| formula | space group | system | theory | remark | result |
|---|---|---|---|---|---|
| zinc-blende BP | - | Ni_B | r2SCAN with HSE06 band edges | this method missed its lab check on levels | zero-phonon transition energy for hole capture by the q = -1 defect 1.33 eV; Franck-Condon shift d_FC for capture of a hole by a center of charge -1 0.14 eV; average phonon energy for hole capture in charge state -1 58 meV; lower-bound Huang-Rhys factor for capture of a hole by the defect with charge -1 2.5; classical barrier for nonradiative hole capture in charge state -1 2.43 eV; full width at half maximum of the emission band at 300 K for hole capture at charge -1 0.24 eV |
| bixbyite In2O3 | No. 206 | N_O | hybrid DFT (HSE06) | not checked against measurements | zero-phonon transition energy for hole capture by the q = -1 defect 1.92 eV; Franck-Condon shift d_FC for capture of a hole by a center of charge -1 0.91 eV; average phonon energy for hole capture in charge state -1 47 meV; lower-bound Huang-Rhys factor for capture of a hole by the defect with charge -1 19.5; classical barrier for nonradiative hole capture in charge state -1 0.28 eV; emission peak energy for radiative hole capture in charge state -1 1.01 eV |
| alpha-Al2O3 | No. 167 | W_Al | DD-RSH-CAM | - | zero-phonon transition energy for hole capture by the q = 0 defect 5.35 eV; Franck-Condon shift d_FC for capture of a hole by a center of charge 0 1.14 eV; average phonon energy for hole capture in charge state 0 97 meV; lower-bound Huang-Rhys factor for capture of a hole by the defect with charge 0 11.7; classical barrier for nonradiative hole capture in charge state 0 3.90 eV; emission peak energy for radiative hole capture in charge state 0 4.21 eV |
| Te-I | - | C_Te | r2SCAN+rVV10 with HSE06 band edges | an unsure finite-size correction; a charge may not be stable; this method missed its lab check on levels | zero-phonon transition energy for hole capture by the q = -2 defect 0.36 eV |
| tungstenite (WS2) | No. 194 | I_S | hybrid DFT (HSE06) | this method missed its lab check on levels | zero-phonon transition energy for hole capture by the q = 0 defect 1.16 eV; Franck-Condon shift d_FC for capture of a hole by a center of charge 0 0.11 eV; average phonon energy for hole capture in charge state 0 24 meV; lower-bound Huang-Rhys factor for capture of a hole by the defect with charge 0 4.7; classical barrier for nonradiative hole capture in charge state 0 2.42 eV; emission peak energy for radiative hole capture in charge state 0 1.05 eV |
| C | Fd-3m | interstitial Mg | hybrid DFT (HSE06) | the carriers may be the host's own; a lower state may be missing; this method missed its lab check on levels | zero-phonon transition energy for hole capture by the q = 0 defect 3.00 eV; Franck-Condon shift d_FC for capture of a hole by a center of charge 0 0.38 eV; average phonon energy for hole capture in charge state 0 88 meV; lower-bound Huang-Rhys factor for capture of a hole by the defect with charge 0 4.3; classical barrier for nonradiative hole capture in charge state 0 4.46 eV; emission peak energy for radiative hole capture in charge state 0 2.61 eV |
| 4H-SiC | P63mc | Pd on Si's site, on the 2b site with 4 C neighbours at a mean 1.89 Å | hybrid DFT (HSE06) | - | zero-phonon line for electron capture in charge state 0 1.66 eV; reorganization energy for electron capture by the q = 0 defect 0.29 eV; average vibrational quantum for electron capture by a centre of charge 0 84 meV; lower bound on the HR factor for electron capture at charge 0 3.4; classical nonradiative multiphonon (NMP) barrier for electron capture in charge state 0 1.63 eV; emission peak energy for radiative electron capture in charge state 0 1.37 eV |
| normal spinel MgAl2O4 | - | N_i | r2SCAN with HSE06 band edges | a lower state may be missing | zero-phonon transition energy for hole capture by the q = -1 defect 3.82 eV; Franck-Condon shift d_FC for capture of a hole by a center of charge -1 1.52 eV; average phonon energy for hole capture in charge state -1 78 meV; lower-bound Huang-Rhys factor for capture of a hole by the defect with charge -1 19.4; classical barrier for nonradiative hole capture in charge state -1 0.87 eV; full width at half maximum of the emission band at 300 K for hole capture at charge -1 0.85 eV |
| Dy2O3 | Ia-3 | Si on Dy's site, on the 24d site with 6 O neighbours at a mean 2.28 Å | DD-RSH-CAM | this method missed its lab check on levels | zero-phonon transition energy for hole capture by the q = 0 defect 5.77 eV; Franck-Condon shift d_FC for capture of a hole by a center of charge 0 0.98 eV; average phonon energy for hole capture in charge state 0 54 meV; lower-bound Huang-Rhys factor for capture of a hole by the defect with charge 0 18.2; classical barrier for nonradiative hole capture in charge state 0 5.89 eV; emission peak energy for radiative hole capture in charge state 0 4.80 eV |
| hafnon (HfSiO4) | - | H_O | r2SCAN with HSE06 band edges | the carriers may be the host's own; this method missed its lab check on levels | zero-phonon transition energy for hole capture by the q = -1 defect 5.19 eV; Franck-Condon shift d_FC for capture of a hole by a center of charge -1 1.82 eV; average phonon energy for hole capture in charge state -1 69 meV; classical barrier for nonradiative hole capture in charge state -1 1.55 eV; full width at half maximum of the emission band at 300 K for hole capture at charge -1 0.90 eV |
| wurtzite AlN | P63mc | C on N's site | DD-RSH-CAM | this method missed its lab check on levels | zero-phonon line for electron capture in charge state 0 4.10 eV; reorganization energy for electron capture by the q = 0 defect 0.83 eV; average vibrational quantum for electron capture by a centre of charge 0 81 meV; lower bound on the HR factor for electron capture at charge 0 10.2; classical nonradiative multiphonon (NMP) barrier for electron capture in charge state 0 3.20 eV; emission peak energy for radiative electron capture in charge state 0 3.27 eV |
| alpha-quartz SiO2 | - | Cr_Si | DD-RSH-CAM | this method missed its lab check on levels | zero-phonon transition energy for hole capture by the q = -1 defect 5.67 eV; Franck-Condon shift d_FC for capture of a hole by a center of charge -1 1.82 eV; average phonon energy for hole capture in charge state -1 103 meV; classical barrier for nonradiative hole capture in charge state -1 2.04 eV; emission peak energy for radiative hole capture in charge state -1 3.85 eV; full width at half maximum of the emission band at 300 K for hole capture at charge -1 1.04 eV |
| 2H-WSe2 | No. 194 | La_W | hybrid DFT (HSE06) | the carriers may be the host's own; not converged with the cell's size; not checked against measurements | zero-phonon line for electron capture in charge state 0 1.10 eV |
| polar orthorhombic ZrO2 | - | N_O, lattice site of multiplicity 4 and Wyckoff letter a, bonded to 3 Zr and 1 O, bond lengths averaging 2.23 Å | DD-RSH-CAM | a charge may not be stable; this method missed its lab check on levels | zero-phonon line for electron capture in charge state 0 3.60 eV; reorganization energy for electron capture by the q = 0 defect 1.28 eV; average vibrational quantum for electron capture by a centre of charge 0 56 meV; lower bound on the HR factor for electron capture at charge 0 23.0; classical nonradiative multiphonon (NMP) barrier for electron capture in charge state 0 1.05 eV; emission peak energy for radiative electron capture in charge state 0 2.32 eV |
| tetragonal BaTiO3 | - | N_i | r2SCAN with HSE06 band edges | the perfect host is probably unstable at 0 K; a lower state may be missing | zero-phonon transition energy for hole capture by the q = 0 defect 1.65 eV; Franck-Condon shift d_FC for capture of a hole by a center of charge 0 1.17 eV; average phonon energy for hole capture in charge state 0 59 meV; classical barrier for nonradiative hole capture in charge state 0 0.05 eV |
| C-type Y2O3 | - | Mo_i | DD-RSH-CAM | a lower state may be missing; this method missed its lab check on levels | zero-phonon transition energy for hole capture by the q = +2 defect 4.16 eV; Franck-Condon shift d_FC for capture of a hole by a center of charge +2 1.08 eV; average phonon energy for hole capture in charge state +2 61 meV; lower-bound Huang-Rhys factor for capture of a hole by the defect with charge +2 17.7; classical barrier for nonradiative hole capture in charge state +2 2.21 eV; emission peak energy for radiative hole capture in charge state +2 3.09 eV |
| alpha-Ga2O3 | No. 167 | La_Ga | DD-RSH-CAM | - | zero-phonon line for electron capture in charge state +1 4.27 eV; reorganization energy for electron capture by the q = +1 defect 1.63 eV; average vibrational quantum for electron capture by a centre of charge +1 60 meV; lower bound on the HR factor for electron capture at charge +1 27.4; classical nonradiative multiphonon (NMP) barrier for electron capture in charge state +1 1.06 eV; emission peak energy for radiative electron capture in charge state +1 2.64 eV |
| rutile SnO2 | No. 136 | C_O | r2SCAN with HSE06 band edges | an unsure finite-size correction | zero-phonon line for electron capture in charge state +6 1.43 eV; reorganization energy for electron capture by the q = +6 defect 0.29 eV; average vibrational quantum for electron capture by a centre of charge +6 35 meV; lower bound on the HR factor for electron capture at charge +6 8.5; classical nonradiative multiphonon (NMP) barrier for electron capture in charge state +6 1.10 eV; 300 K emission peak width (FWHM) for capture of a CBM electron by the +6 charge state 0.31 eV |
| B-Nb2O5 | No. 15 | B_i | hybrid DFT (HSE06) | a lower state may be missing; this method missed its lab check on levels | zero-phonon transition energy for hole capture by the q = +2 defect 3.42 eV; Franck-Condon shift d_FC for capture of a hole by a center of charge +2 0.83 eV; average phonon energy for hole capture in charge state +2 94 meV; lower-bound Huang-Rhys factor for capture of a hole by the defect with charge +2 8.8; classical barrier for nonradiative hole capture in charge state +2 2.04 eV; emission peak energy for radiative hole capture in charge state +2 2.60 eV |
| GaAl7N8 | No. 8 | Cd_Al, ordered-alloy cell, site 2a, N coordination number 4, mean interatomic distance to these N atoms 1.90 Å | hybrid DFT (HSE06) | a lower state may be missing; not checked against measurements | zero-phonon line for electron capture in charge state 0 4.30 eV; reorganization energy for electron capture by the q = 0 defect 0.55 eV; average vibrational quantum for electron capture by a centre of charge 0 77 meV; lower bound on the HR factor for electron capture at charge 0 7.2; classical nonradiative multiphonon (NMP) barrier for electron capture in charge state 0 6.33 eV; emission peak energy for radiative electron capture in charge state 0 3.75 eV |
| greenockite (CdS) | - | W_Cd | r2SCAN+rVV10 with HSE06 band edges | - | zero-phonon transition energy for hole capture by the q = +1 defect 1.79 eV; Franck-Condon shift d_FC for capture of a hole by a center of charge +1 0.33 eV; average phonon energy for hole capture in charge state +1 35 meV; lower-bound Huang-Rhys factor for capture of a hole by the defect with charge +1 9.5; classical barrier for nonradiative hole capture in charge state +1 1.63 eV; full width at half maximum of the emission band at 300 K for hole capture at charge +1 0.33 eV |
| sellaite (MgF2) | - | Ta_Mg | r2SCAN with HSE06 band edges | an unsure finite-size correction | zero-phonon transition energy for hole capture by the q = +1 defect 5.03 eV; Franck-Condon shift d_FC for capture of a hole by a center of charge +1 1.65 eV; average phonon energy for hole capture in charge state +1 67 meV; lower-bound Huang-Rhys factor for capture of a hole by the defect with charge +1 24.8; classical barrier for nonradiative hole capture in charge state +1 1.73 eV; full width at half maximum of the emission band at 300 K for hole capture at charge +1 0.84 eV |
| HfZrO4 | P-1 | N on O's site, an ordered alloy, on the 2i site with 1 Hf + 2 Zr + 1 O neighbours at a mean 2.20 Å | DD-RSH-CAM | this method missed its lab check on levels | zero-phonon line for electron capture in charge state 0 3.66 eV; reorganization energy for electron capture by the q = 0 defect 1.22 eV; average vibrational quantum for electron capture by a centre of charge 0 54 meV; lower bound on the HR factor for electron capture at charge 0 22.5; classical nonradiative multiphonon (NMP) barrier for electron capture in charge state 0 1.23 eV; emission peak energy for radiative electron capture in charge state 0 2.45 eV |
| ZB InP | - | O_P | hybrid DFT (HSE06) | not converged with the cell's size; this method missed its lab check on levels | zero-phonon transition energy for hole capture by the q = 0 defect 0.99 eV; Franck-Condon shift d_FC for capture of a hole by a center of charge 0 0.16 eV; average phonon energy for hole capture in charge state 0 26 meV; lower-bound Huang-Rhys factor for capture of a hole by the defect with charge 0 6.1; classical barrier for nonradiative hole capture in charge state 0 1.10 eV; emission peak energy for radiative hole capture in charge state 0 0.83 eV |